Computed values

crystal, symmetry, method, remark, result
monoclinic NiCoMn₂Ge₂, P2₁/m, r2SCAN meta-GGA, -, maximum on-site magnetic moment 3.69 μ_B; saturation magnetization 1.19 T; abs((N_↑ − N_↓)/(N_↑ + N_↓)) at E_F 24 %; energy advantage of parallel spin alignment over the best alternative arrangement 7 meV per magnetic atom
triclinic ZnFe₂Se₄O₁₆, P1̄, r2SCAN+U, the magnetic order is undecided, maximum on-site magnetic moment 4.03 μ_B; saturation magnetization 0.11 T; energy advantage of parallel spin alignment over the best alternative arrangement -2 meV per magnetic atom
orthorhombic AlMnTi, Cmcm, r2SCAN meta-GGA, -, maximum on-site magnetic moment 3.08 μ_B; saturation magnetization 0.46 T; abs((N_↑ − N_↓)/(N_↑ + N_↓)) at E_F 30 %; energy advantage of parallel spin alignment over the best alternative arrangement 21 meV per magnetic atom
orthorhombic AlCa₆Si₂, Pnma, r2SCAN meta-GGA, -, maximum on-site magnetic moment 0.12 μ_B; saturation magnetization 0.00 T
orthorhombic Al₃Fe₃Si₂, Pnna, r2SCAN meta-GGA, -, maximum on-site magnetic moment 1.53 μ_B; saturation magnetization 0.12 T; abs((N_↑ − N_↓)/(N_↑ + N_↓)) at E_F 59 %
trigonal PtIr₂Co₃, P3m1, r2SCAN meta-GGA, -, maximum on-site magnetic moment 2.19 μ_B; saturation magnetization 0.00 T; abs((N_↑ − N_↓)/(N_↑ + N_↓)) at E_F 0.00 %; energy advantage of parallel spin alignment over the best alternative arrangement -13 meV per magnetic atom
tetragonal Hg₃La₂Na₂, I4/mmm, r2SCAN+rVV10, the magnetic order is undecided, maximum on-site magnetic moment 0.10 μ_B; saturation magnetization 0.03 T; abs((N_↑ − N_↓)/(N_↑ + N_↓)) at E_F 11 %
La3ThW6O24, P-1, HSE06 hybrid DFT, the magnetic order is undecided, maximum on-site magnetic moment 0.32 μ_B; saturation magnetization 0.02 T; energy advantage of parallel spin alignment over the best alternative arrangement 4 meV per magnetic atom
NbWO5, C2/m, r2SCAN+U, -, maximum on-site magnetic moment 0.35 μ_B; saturation magnetization 0.00 T; energy advantage of parallel spin alignment over the best alternative arrangement -1 meV per magnetic atom
monoclinic AlNi₃Cr₈, C2/m, r2SCAN meta-GGA, -, maximum on-site magnetic moment 2.51 μ_B; saturation magnetization 0.02 T; abs((N_↑ − N_↓)/(N_↑ + N_↓)) at E_F 15 %
tetragonal Cu₃RbO₄, P4/mmm, r2SCAN+U+rVV10, -, maximum on-site magnetic moment 0.62 μ_B; saturation magnetization 0.00 T; energy advantage of parallel spin alignment over the best alternative arrangement -191 meV per magnetic atom
monoclinic GaCu₃Ni₁₂V₄, P2₁/m, r2SCAN meta-GGA, the magnetic order is undecided, maximum on-site magnetic moment 0.31 μ_B; saturation magnetization 0.00 T; abs((N_↑ − N_↓)/(N_↑ + N_↓)) at E_F 0.00 %; energy advantage of parallel spin alignment over the best alternative arrangement -1 meV per magnetic atom
cubic Pt₂Ag₂O₇, Fd3̄m, r2SCAN meta-GGA, -, maximum on-site magnetic moment 0.14 μ_B; saturation magnetization 0.09 T; abs((N_↑ − N_↓)/(N_↑ + N_↓)) at E_F 68 %; energy advantage of parallel spin alignment over the best alternative arrangement 20 meV per magnetic atom
orthorhombic AlCoSr₂O₅, Ima2, r2SCAN meta-GGA, -, maximum on-site magnetic moment 2.76 μ_B; saturation magnetization 0.00 T; energy advantage of parallel spin alignment over the best alternative arrangement -16 meV per magnetic atom
rhombohedral GaFe₈, R3̄, r2SCAN meta-GGA, -, maximum on-site magnetic moment 2.78 μ_B; saturation magnetization 2.22 T; abs((N_↑ − N_↓)/(N_↑ + N_↓)) at E_F 34 %; energy advantage of parallel spin alignment over the best alternative arrangement 263 meV per magnetic atom
tetragonal Zn₂₆CuO₂₇, I4/mmm, r2SCANh, the magnetic order is undecided, maximum on-site magnetic moment 0.72 μ_B; saturation magnetization 0.02 T